At the DFT-PBEsol level, the (10-10) surface plane of CrF3 in R-3c (7.1 Å thick) shows an E_surf of 1.16 J m⁻². At the DFT-PBE level, the (11-20) surface plane of NaK2Cl3 in P-3m1 (4.3 Å thick) shows an E_surf of 0.21 J m⁻². According to revPBE, the (11-20) surface of Cd2SeTe in P3m1 (6.8 Å film) has an electron affinity of 3.76 eV. At the DFT-PBEsol level, Ga on the Al site (GaAl) (3-fold site) in Al2NP in P3m1 (-0.5% biaxial strain in the (0001) plane (indexed on the ordered cell), 1 in 18) shows a unit-cell parameter a of 3.440 Å, a c-axis length of 5.791 Å, an average of the 3 shortest interatomic distances from the doping site of 2.119 Å and a relative change in volume per atom of 0.131 %.